First-principles data

Formula; Space group; Case; Theory; Elastic stiffness constant C33 [GPa]; Elastic stiffness constant C44 [GPa]; Hill-averaged Poisson ratio; Polycrystalline P-wave velocity [km/s]; Transverse acoustic velocity v_T in polycrystalline form [km/s]; Elastic Debye temperature θ_D [K]
Rb3NbO8; I-42m; -; DFT-HSE06; 35.84; 10.27; 0.302; 3.489; 1.859; 239.2
BaCaTe2; P4/mmm; on the lattice of BaSrTe2; DFT (LDA); 73.06; 13.85; 0.236; 3.457; 2.032; 199.5